Computed values

DFT (r2SCAN) gives the 11 non-hydroxyl O atoms (those within 4 Å of the defect) at interstitial H (charge +1; as a hydroxyl; nearest metals In at 2.6 Å, In at 2.8 Å, In at 2.9 Å, In at 3.2 Å and In at 3.3 Å) in amorphous In2O3 (remark: not checked against measurements; a learned potential made the glass; without the cell's charged background, about 0.2 eV higher per unit of positive charge) a mean initial-state chemical shift in O 1s binding energy with respect to the same sites in the defect-free host of 0.07 eV.

DFT (r2SCAN) predicts that the 11 O atoms (those within 4 Å of the defect) at an O vacancy (charge +2; the missing O was bonded to 1 In, 1 Ga and 2 Zn; nearest metals Zn at 2.1 Å, In at 2.5 Å, Ga at 2.6 Å, Zn at 2.7 Å and Zn at 3.5 Å) in amorphous In-Ga-Zn oxide (In:Ga:Zn = 4:2:3) (remark: not checked against measurements; a learned potential made the glass; includes a lasting rearrangement of the glass; without the cell's charged background, about 0.2 eV higher per unit of positive charge) has a mean initial-state chemical shift in O 1s binding energy with respect to the same sites in the defect-free host of 0.15 eV.

DFT (r2SCAN) gives the 9 non-hydroxyl O atoms (those within 4 Å of the defect) at interstitial H (charge +1; as a hydroxyl; nearest metals In at 2.6 Å, In at 2.6 Å, Zn at 2.8 Å, In at 2.8 Å and Zn at 3.0 Å) in amorphous InGaZnO4 of low density (4.75 g/cm³) (remark: not checked against measurements; a learned potential made the glass; without the cell's charged background, about 0.2 eV higher per unit of positive charge) a mean initial-state chemical shift in O 1s binding energy with respect to the same sites in the defect-free host of 0.06 eV.

DFT (r2SCAN) predicts that the 13 O atoms (those within 4 Å of the defect) at an O vacancy (charge 0; the missing O was bonded to 3 In; nearest metals In at 1.8 Å, In at 1.9 Å, In at 2.7 Å, Zn at 3.0 Å and Zn at 3.3 Å) in amorphous In-Zn-O with In:Zn = 1:1 (remark: not checked against measurements; a learned potential made the glass) has a mean initial-state chemical shift in O 1s binding energy with respect to the same sites in the defect-free host of 0.01 eV.

DFT (r2SCAN) predicts that the 11 O atoms (those within 4 Å of the defect) at interstitial H (charge -1; as H on metal; nearest metals Zn at 1.8 Å, In at 2.0 Å, In at 2.1 Å, Zn at 3.2 Å and In at 3.3 Å) in amorphous indium gallium zinc oxide with an atomic ratio of In:Ga:Zn = 10:1:1 (remark: not checked against measurements; a learned potential made the glass; usually not the lowest form at this charge; without the cell's charged background, about 0.2 eV higher per unit of positive charge) has a mean initial-state chemical shift in O 1s binding energy with respect to the same sites in the defect-free host of -0.05 eV.

DFT (r2SCAN) predicts that the 13 non-hydroxyl O atoms (those within 4 Å of the defect) at interstitial H (charge -1; as a hydroxyl; nearest metals Ga at 2.4 Å, Ga at 2.5 Å, Ga at 2.5 Å, Ga at 2.7 Å and In at 3.3 Å) in amorphous indium gallium zinc oxide with an atomic ratio of In:Ga:Zn = 1:3:2 (remark: not checked against measurements; a learned potential made the glass; it may ionize in a larger cell; metals trap two of the electrons, and in HSE06 such forms are almost never as stable as charge +1; without the cell's charged background, about 0.2 eV higher per unit of positive charge) has a mean initial-state chemical shift in O 1s binding energy with respect to the same sites in the defect-free host of 0.06 eV.

DFT (r2SCAN) gives the 11 O atoms (those within 4 Å of the defect) at an O vacancy (charge +2; the missing O was bonded to 2 In and 2 Ga; nearest metals Ga at 2.2 Å, In at 2.6 Å, In at 2.7 Å, Ga at 2.7 Å and Ga at 3.4 Å) in amorphous In-Ga-O with In:Ga = 2:1 (remark: not checked against measurements; a learned potential made the glass; without the cell's charged background, about 0.2 eV higher per unit of positive charge) a mean initial-state chemical shift in O 1s binding energy with respect to the same sites in the defect-free host of 0.26 eV.

DFT (r2SCAN) gives the 11 non-hydroxyl O atoms (those within 4 Å of the defect) at interstitial H (charge +1; as a hydroxyl; nearest metals Ga at 2.4 Å, Zn at 2.5 Å, Ga at 3.1 Å, In at 3.2 Å and Zn at 3.7 Å) in amorphous In-Ga-Zn oxide (In:Ga:Zn = 3:2:1) (remark: not checked against measurements; a learned potential made the glass; without the cell's charged background, about 0.2 eV higher per unit of positive charge) a mean initial-state chemical shift in O 1s binding energy with respect to the same sites in the defect-free host of 0.16 eV.

DFT (r2SCAN) gives the 10 O atoms (those within 4 Å of the defect) at an O vacancy (charge +2; the missing O was bonded to 1 Ga and 2 Zn; nearest metals Zn at 2.1 Å, Ga at 2.5 Å, Zn at 2.5 Å, Ga at 2.6 Å and Ga at 3.7 Å) in amorphous Ga-Zn-O with Ga:Zn = 1:2 (remark: not checked against measurements; a learned potential made the glass; without the cell's charged background, about 0.2 eV higher per unit of positive charge) a mean initial-state chemical shift in O 1s binding energy with respect to the same sites in the defect-free host of 0.15 eV.

DFT (r2SCAN) predicts that the 11 non-hydroxyl O atoms (those within 4 Å of the defect) at interstitial H (charge +1; as a hydroxyl; nearest metals Zn at 2.3 Å, Zn at 2.5 Å, Zn at 2.5 Å, In at 2.6 Å and In at 2.7 Å) in amorphous indium gallium zinc oxide with an atomic ratio of In:Ga:Zn = 3:1:2 (remark: not checked against measurements; a learned potential made the glass; without the cell's charged background, about 0.2 eV higher per unit of positive charge) has a mean initial-state chemical shift in O 1s binding energy with respect to the same sites in the defect-free host of -0.03 eV.

DFT (r2SCAN) gives the 102 O atoms in amorphous indium gallium zinc oxide with an atomic ratio of In:Ga:Zn = 4:1:1 (defect-free, melt-quenched sample 2) (remark: not checked against measurements; a learned potential made the glass) a mean initial-state ΔE_B(O 1s) for the 14 sites with 2 In + 1 Ga coordination (zero at the mean of all O sites) of -0.02 eV, an average O 1s binding energy of the 5 atoms bound to 2 In, 1 Ga and 1 Zn relative to that of all O atoms (initial-state approximation) of 0.06 eV, a mean initial-state ΔE_B(O 1s) for the 8 sites with 2 In + 1 Zn coordination (zero at the mean of all O sites) of -0.28 eV, a mean initial-state ΔE_B(O 1s) for the 5 sites with 2 In + 2 Zn coordination (zero at the mean of all O sites) of -0.09 eV, a site-averaged O 1s binding energy shift ΔE_B neglecting final-state effects for the 9 atoms with a first coordination shell of 3 In, relative to the overall O average of -0.27 eV and a mean initial-state ΔE_B(O 1s) for the 8 sites with 3 In + 1 Ga coordination (zero at the mean of all O sites) of 0.18 eV.

PBEsol on HSE06 geometries gives the model's 60 O atoms bonded to four In in the bixbyite In2O3 in a stack of a-Al2O3/bixbyite In2O3(001) (remark: atoms' shifts narrowly missed their lab check; one small model of the interface) a mean initial-state O 1s binding-energy shift (relative to the mean line inside the bixbyite In2O3) of 0.01 eV, a lowest initial-state O 1s binding-energy shift (relative to the mean line inside the bixbyite In2O3) of -0.31 eV and a highest initial-state O 1s binding-energy shift (relative to the mean line inside the bixbyite In2O3) of 0.40 eV.

DFT (r2SCAN) gives the 11 O atoms (those within 4 Å of the defect) at interstitial H (charge -1; as H on metal; nearest metals Zn at 1.6 Å, Zn at 1.7 Å, In at 2.6 Å, Ga at 2.9 Å and Zn at 3.2 Å) in amorphous In-Ga-Zn oxide (In:Ga:Zn = 2:1:1) (remark: not checked against measurements; a learned potential made the glass; usually not the lowest form at this charge; includes a lasting rearrangement of the glass; without the cell's charged background, about 0.2 eV higher per unit of positive charge) a mean initial-state chemical shift in O 1s binding energy with respect to the same sites in the defect-free host of -0.04 eV.

DFT (r2SCAN) predicts that the 12 O atoms (those within 4 Å of the defect) at interstitial H (charge -1; as H on metal; nearest metals In at 1.9 Å, In at 2.0 Å, In at 2.7 Å, In at 2.9 Å and In at 3.4 Å) in amorphous In-Zn-O with In:Zn = 5:1 (remark: not checked against measurements; a learned potential made the glass; usually not the lowest form at this charge; includes a lasting rearrangement of the glass; without the cell's charged background, about 0.2 eV higher per unit of positive charge) has a mean initial-state chemical shift in O 1s binding energy with respect to the same sites in the defect-free host of -0.01 eV.

DFT (r2SCAN) gives the 10 non-hydroxyl O atoms (those within 4 Å of the defect) at interstitial H (charge +1; as a hydroxyl; nearest metals In at 2.5 Å, In at 2.8 Å, In at 2.9 Å, In at 3.1 Å and In at 3.1 Å) in amorphous indium gallium zinc oxide with an atomic ratio of In:Ga:Zn = 3:1:1 (remark: not checked against measurements; a learned potential made the glass; without the cell's charged background, about 0.2 eV higher per unit of positive charge) a mean initial-state chemical shift in O 1s binding energy with respect to the same sites in the defect-free host of 0.14 eV.

DFT (r2SCAN) gives the 12 O atoms (those within 4 Å of the defect) at an O vacancy holding one H (charge +1; as H on metal; the missing O was bonded to 1 In and 3 Zn; nearest metals Zn at 1.9 Å, Zn at 2.0 Å, In at 2.4 Å, Zn at 2.8 Å and Zn at 3.1 Å) in amorphous In-Zn-O with In:Zn = 1:5 (remark: not checked against measurements; a learned potential made the glass; without the cell's charged background, about 0.2 eV higher per unit of positive charge) a mean initial-state chemical shift in O 1s binding energy with respect to the same sites in the defect-free host of 0.18 eV.

DFT (r2SCAN) gives the 11 O atoms (those within 4 Å of the defect) at an O vacancy (charge 0; the missing O was bonded to 1 In and 3 Ga; nearest metals In at 1.8 Å, Ga at 2.0 Å, Ga at 2.3 Å, Ga at 2.3 Å and Zn at 3.5 Å) in amorphous indium gallium zinc oxide with an atomic ratio of In:Ga:Zn = 2:3:1 (remark: not checked against measurements; a learned potential made the glass) a mean initial-state chemical shift in O 1s binding energy with respect to the same sites in the defect-free host of 0.20 eV.

PBEsol on HSE06 geometries predicts that the model's 2 O atoms bonded to two Hf in the amorphous HfO2 in a stack of a-HfO2/a-Al2O3 stack (remark: atoms' shifts narrowly missed their lab check; one small model of the interface) has an avg. initial-state O 1s CLS vs. mean BE in the a-HfO2 interior of -0.54 eV, a lowest initial-state shift ΔE_B of the O 1s level relative to its mean in the interior of the amorphous HfO2 of -0.59 eV and a max. initial-state O 1s BE shift (vs. mean BE inside the a-HfO2) of -0.48 eV.

DFT (r2SCAN) predicts that the 13 O atoms (those within 4 Å of the defect) at an O vacancy (charge 0; the missing O was bonded to 3 In and 1 Ga; nearest metals Ga at 1.8 Å, In at 2.0 Å, In at 2.4 Å, In at 2.5 Å and Ga at 3.5 Å) in amorphous indium gallium zinc oxide with an atomic ratio of In:Ga:Zn = 2:1:2 (remark: not checked against measurements; a learned potential made the glass) has a mean initial-state chemical shift in O 1s binding energy with respect to the same sites in the defect-free host of 0.08 eV.

DFT (r2SCAN) gives the 11 non-hydroxyl O atoms (those within 4 Å of the defect) at interstitial H (charge -1; as a hydroxyl; nearest metals Zn at 2.4 Å, In at 2.7 Å, In at 2.8 Å, Ga at 2.9 Å and In at 3.1 Å) in amorphous indium gallium zinc oxide with an atomic ratio of In:Ga:Zn = 2:2:1 (remark: not checked against measurements; a learned potential made the glass; metals trap two of the electrons, and in HSE06 such forms are almost never as stable as charge +1; without the cell's charged background, about 0.2 eV higher per unit of positive charge) a mean initial-state chemical shift in O 1s binding energy with respect to the same sites in the defect-free host of -0.07 eV.

DFT (r2SCAN) predicts that the 96 O atoms in amorphous In-Zn-O with In:Zn = 2:1 (defect-free, melt-quenched sample 2) (remark: not checked against measurements; a learned potential made the glass) has a mean initial-state ΔE_B(O 1s) for the 7 sites with 1 In + 3 Zn coordination (zero at the mean of all O sites) of 0.02 eV.

PBEsol on HSE06 geometries predicts that the model's 65 O atoms bonded to three Al in the amorphous Al2O3 in a stack of Al2O3 on In-terminated InP(001) (remark: atoms' shifts narrowly missed their lab check; one small model of the interface) has an avg. initial-state O 1s CLS vs. mean BE in the a-Al2O3 interior of -0.02 eV, a lowest initial-state shift ΔE_B of the O 1s level relative to its mean in the interior of the amorphous Al2O3 of -0.75 eV and a max. initial-state O 1s BE shift (vs. mean BE inside the a-Al2O3) of 0.87 eV.

PBEsol on HSE06 geometries gives the model's 11 O atoms bonded to two Ga and one Zn in the amorphous InGa3Zn2O8 in a stack of a-Al2O3/a-InGa3Zn2O8 stack (remark: atoms' shifts narrowly missed their lab check; one small model of the interface) an avg. initial-state O 1s CLS vs. mean BE in the a-InGa3Zn2O8 interior of -0.05 eV, a lowest initial-state shift ΔE_B of the O 1s level relative to its mean in the interior of the amorphous InGa3Zn2O8 of -0.56 eV and a max. initial-state O 1s BE shift (vs. mean BE inside the a-InGa3Zn2O8) of 0.77 eV.

DFT (r2SCAN) predicts that the 10 O atoms (those within 4 Å of the defect) at interstitial H (charge -1; as H on metal; nearest metals Ga at 1.5 Å, In at 2.3 Å, In at 2.5 Å, In at 3.3 Å and Ga at 3.4 Å) in amorphous In-Ga oxide (In:Ga = 3:1) (remark: not checked against measurements; a learned potential made the glass; usually not the lowest form at this charge; includes a lasting rearrangement of the glass; without the cell's charged background, about 0.2 eV higher per unit of positive charge) has a mean initial-state chemical shift in O 1s binding energy with respect to the same sites in the defect-free host of -0.09 eV.

DFT (r2SCAN) predicts that the 99 O atoms in amorphous In-Ga-Zn oxide (In:Ga:Zn = 1:2:1) (defect-free, quenched sample 4) (remark: not checked against measurements; a learned potential made the glass) has a mean initial-state ΔE_B(O 1s) for the 6 sites with 3 In + 1 Ga coordination (zero at the mean of all O sites) of 0.21 eV, a mean initial-state ΔE_B(O 1s) for the 19 sites with 1 In + 2 Ga coordination (zero at the mean of all O sites) of -0.04 eV, an average O 1s binding energy of the 5 atoms bound to 1 In, 2 Ga and 1 Zn relative to that of all O atoms (initial-state approximation) of 0.07 eV, an average O 1s binding energy of the 6 atoms bound to 1 In, 1 Ga and 1 Zn relative to that of all O atoms (initial-state approximation) of -0.24 eV and an average O 1s binding energy of the 3 atoms bound to 1 In, 1 Ga and 2 Zn relative to that of all O atoms (initial-state approximation) of -0.03 eV.

DFT (r2SCAN) gives the 16 O atoms (those within 4 Å of the defect) at an O vacancy holding one H (charge -1; as H on metal; the missing O was bonded to 1 Ga and 3 Zn; nearest metals Ga at 1.5 Å, Zn at 1.7 Å, Zn at 1.8 Å, Zn at 2.0 Å and Ga at 3.3 Å) in amorphous Ga-Zn-O with Ga:Zn = 1:1 (remark: not checked against measurements; a learned potential made the glass; metals trap two of the electrons, and in HSE06 such forms are almost never as stable as charge +1; without the cell's charged background, about 0.2 eV higher per unit of positive charge) a mean initial-state chemical shift in O 1s binding energy with respect to the same sites in the defect-free host of -0.01 eV.

DFT (r2SCAN) predicts that the 90 O atoms in amorphous In-Ga-Zn oxide (In:Ga:Zn = 1:1:2) (defect-free, quenched sample 5) (remark: not checked against measurements; a learned potential made the glass) has a mean initial-state ΔE_B(O 1s) for the 10 sites with 2 Ga + 1 Zn coordination (zero at the mean of all O sites) of 0.33 eV, a mean initial-state ΔE_B(O 1s) for the 7 sites with 1 Ga + 2 Zn coordination (zero at the mean of all O sites) of -0.28 eV, a mean initial-state ΔE_B(O 1s) for the 6 sites with 1 Ga + 3 Zn coordination (zero at the mean of all O sites) of 0.40 eV, an average O 1s binding energy of the 6 atoms bound to 2 In, 1 Ga and 1 Zn relative to that of all O atoms (initial-state approximation) of 0.04 eV, a mean initial-state ΔE_B(O 1s) for the 9 sites with 2 In + 2 Zn coordination (zero at the mean of all O sites) of -0.06 eV and a mean initial-state ΔE_B(O 1s) for the 7 sites with 3 In + 1 Zn coordination (zero at the mean of all O sites) of -0.06 eV.